- linzhiite (iron disilicide), (001) slab, film thickness 15.3 Å: DFT (r2SCAN) surface energy γ 2.30 J/m^2
- Ti₃Ni₃Ge₂Si in No. 189, (101̄0) slab, film thickness 5.3 Å: BEEF-vdW (remark: doubtful: it includes the strain energy of another functional's geometry) surface energy γ 2.22 J/m^2
- Al₅P₂Sb₃ in No. 119, (100) slab, film thickness 8.3 Å: DFT (PBEsol) surface energy γ 0.67 J/m^2
- Mg₄LaIr₂ in No. 136, (100) slab, film thickness 8.4 Å: DFT (PBEsol) surface energy γ 1.35 J/m^2
- LaPdGa₂Si in No. 44, (100) slab, film thickness 12.5 Å: WC (remark: doubtful: it includes the strain energy of another functional's geometry) surface energy γ 1.26 J/m^2
- Y₃Sc₇ in No. 12, (100) slab, film thickness 8.3 Å: HISS (remark: doubtful: it includes the strain energy of another functional's geometry) surface energy γ 1.23 J/m^2
- RbKC2 in Pnma, (010) surface, 5.7 Å film: DFT (PBEsol) surface energy γ 0.25 J/m^2
- Mn2FeAl3 in P4/mmm, (101) surface, 10.8 Å film: SevenNet-0 (machine-learned potential) surface energy γ 1.90 J/m^2
- Ga₂PAs in No. 166, (112̄0) slab, film thickness 9.8 Å: hybrid DFT (HSE06) (remark: doubtful: it includes the strain energy of another functional's geometry) surface energy γ 0.79 J/m^2
- VCu2 in P6/mmm, (10-10) surface, 10.7 Å film: DFT-LDA (remark: doubtful: it includes the strain energy of another functional's geometry) surface energy γ 2.80 J/m^2
- V₃N₂ in No. 167, (0001) slab, film thickness 7.1 Å: PET-OMAD-S (machine-learned potential) surface energy γ 2.97 J/m^2
- HgP₂ in No. 33, (100) slab, film thickness 19.6 Å: hybrid DFT (HSE06) surface energy γ 0.34 J/m^2